Computed values

compound; space group; functional; result; experiment
NaLiHfGeO5; P21, No. 4; r2SCAN+rVV10; "mass per unit volume 5.38 g/cm³; cohesion energy 5.69 eV/atom"; -
Cd2Pa2O7; Fd-3m; r2SCAN+rVV10; "mass per unit volume 7.89 g/cm³; decomposition energy (negative if stable) 232 meV per atom; cohesion energy 6.07 eV/atom"; -
(NH4)4Rb4NaCd6InF24; P-1, No. 2; r2SCAN+rVV10; "mass per unit volume 4.21 g/cm³; decomposition energy (negative if stable) 11 meV per atom; cohesion energy 3.64 eV/atom"; -
Ti2PN; P63/mmc, No. 194; r²SCAN; "mass per unit volume 4.81 g/cm³; decomposition energy (negative if stable) 58 meV per atom; cohesion energy 5.96 eV/atom; total DOS at the Fermi energy 0.21 per eV per atom"; -
Y2Te5O13; P-1, No. 2; r2SCAN+rVV10; "mass per unit volume 5.64 g/cm³; decomposition energy (negative if stable) 5 meV per atom; cohesion energy 4.83 eV/atom"; -
Cu2NiTe2; P21/m, No. 11; r²SCAN; "mass per unit volume 7.76 g/cm³; decomposition energy (negative if stable) 45 meV per atom; cohesion energy 3.49 eV/atom; total DOS at the Fermi energy 0.55 per eV per atom"; -
W3B; Cmcm; r²SCAN; "mass per unit volume 17.62 g/cm³; decomposition energy (negative if stable) 77 meV per atom; cohesion energy 7.65 eV/atom; total DOS at the Fermi energy 0.49 per eV per atom"; -
KTa8C8; I4/mmm, No. 139; r²SCAN; "mass per unit volume 12.24 g/cm³; decomposition energy (negative if stable) 99 meV per atom; cohesion energy 7.93 eV/atom; total DOS at the Fermi energy 0.31 per eV per atom"; -
full-Heusler Fe2TiSi; -; r2SCAN+rVV10; "mass per unit volume 6.97 g/cm³; decomposition energy (negative if stable) -50 meV per atom; cohesion energy 5.45 eV/atom"; -
In3TaSe4; I-43m; r2SCAN+rVV10; "mass per unit volume 5.91 g/cm³; decomposition energy (negative if stable) 161 meV per atom; cohesion energy 3.90 eV/atom"; -
MgBe3Te2Se2; Pmn21, No. 31; r2SCAN+rVV10; "mass per unit volume 4.40 g/cm³; cohesion energy 3.77 eV/atom"; -
Pt12Si5; P4/n, No. 85; r²SCAN; "mass per unit volume 16.35 g/cm³; decomposition energy (negative if stable) 92 meV per atom; cohesion energy 5.99 eV/atom; total DOS at the Fermi energy 0.31 per eV per atom"; density 16.83 g/cm³ (α, high-temperature, Pt12Si5 type)
Na8Sn4O11; P1, No. 1; r²SCAN; "mass per unit volume 4.78 g/cm³; decomposition energy (negative if stable) 53 meV per atom; cohesion energy 4.10 eV/atom"; -
2H-YCuO2; P63/mmc, No. 194; r²SCAN; "mass per unit volume 5.00 g/cm³; decomposition energy (negative if stable) 20 meV per atom; cohesion energy 6.02 eV/atom"; -
Fe2N; Pnnm, No. 58; r²SCAN; "mass per unit volume 6.95 g/cm³; decomposition energy (negative if stable) 109 meV per atom; cohesion energy 4.71 eV/atom; total DOS at the Fermi energy 0.54 per eV per atom"; Fe2N (phase not stated): density 7.08 g/cm³ (X-ray density)
Ca3Lu2Ge5; Pnma, No. 62; r²SCAN; "mass per unit volume 6.02 g/cm³; decomposition energy (negative if stable) 30 meV per atom; cohesion energy 4.20 eV/atom; total DOS at the Fermi energy 0.37 per eV per atom"; -